First-principles data

compound	method	remark	seg. energy (ref. like site at depth 4.4 Å, negative favors this site) [eV]
Mo substituting for one Si atom at a depth of 3.0 Å in Co/Si-terminated CoSi(100)	RPBE on rescaled rev-vdW-DF2 geometries	the same calculation in rev-vdW-DF2 missed its lab check on pure metals	-0.04